Ru (No. 225), in tension along [221], other stresses relaxed | r²SCAN (remark: past the first instability in r2SCAN) | lowest normal-mode frequency of a small supercell at tensile strain ε = 5% (centre-of-mass translations omitted, negative for an unstable mode) -1.43 THz | lowest normal-mode frequency of a small supercell at tensile strain ε = 7.5% (centre-of-mass translations omitted, negative for an unstable mode) -3.04 THz | lowest normal-mode frequency of a small supercell at tensile strain ε = 12.5% (centre-of-mass translations omitted, negative for an unstable mode) -4.47 THz
ZrC (No. 225), in shear on (111) along [11-2], other stresses relaxed | r²SCAN (remark: past the first instability in r2SCAN) | frequency of the softest non-translational phonon mode in a small supercell under 17.5% shear strain (negative values denote imaginary modes) -1.66 THz | frequency of the softest non-translational phonon mode in a small supercell under 21% shear strain (negative values denote imaginary modes) -4.10 THz | frequency of the softest non-translational phonon mode in a small supercell under 24.5% shear strain (negative values denote imaginary modes) -6.00 THz | frequency of the softest non-translational phonon mode in a small supercell under 38.5% shear strain (negative values denote imaginary modes) -11.40 THz
CoSi2 (No. 225), fluorite-type structure, under a constant hydrostatic tension of 2 GPa, in shear on (001) along [110], other stresses relaxed, stress and strain counted from the hydrostatic state | r²SCAN | frequency of the softest non-translational phonon mode in a small supercell under 10.5% shear strain (negative values denote imaginary modes) 0.94 THz
RuSi (No. 221), in compression along [110], other stresses relaxed | r²SCAN (remark: run without spin, though a magnetic state lies lower at the highest stress) | frequency of the softest non-translational phonon mode in a small supercell under 8% compressive strain (negative values denote imaginary modes) 0.92 THz